DFT results

r²SCAN+D4 run on monoclinic CdSbO2F (space group P21/m) finished: enthalpy of formation = -1.75 eV atom⁻¹